## AlGeSe (space group R-3m)
HSE06 results
high-frequency dielectric constant ε∞: 7.38
optical refractive index: 2.72
Δn: 0.415
reflectivity below the band gap: 0.213
clamped-ion polarisability: 11.8 Å³ per formula unit

## potassium hexafluorohafnate (space group C2/c, #15), electrons as charge carriers
HSE06 with spin–orbit coupling results
S (600 K, doping 1e+18 cm⁻³): -757 uV/K
S (600 K, doping 1e+19 cm⁻³): -558 uV/K
S (600 K, doping 1e+20 cm⁻³): -361 uV/K
S (600 K, doping 1e+21 cm⁻³): -172 uV/K

## rhombohedral cobalt hexafluorozirconate (space group R-3, #148)
r²SCAN+U and HSE06 results
static dielectric constant: 6.1

## ordered Mg0.5Hg0.25Zn0.25S (space group I-42m, #121)
r2SCAN results
Mg RMS displacement per axis at 298 K: 0.113 Å
Hg RMS displacement per axis at 298 K: 0.143 Å
Zn RMS displacement per axis at 298 K: 0.113 Å
S RMS displacement per axis at 298 K: 0.106 Å